DFT results

With MACE-MPA-0 (machine-learned potential), we obtain for a sheet of YBiO2Cl2 (remark: doubtful: the cell and its end members may not have kept one structure) a mixing enthalpy ΔH_mix with respect to BiOCl and YOCl in the same 2D structure of 3.157 meV atom⁻¹.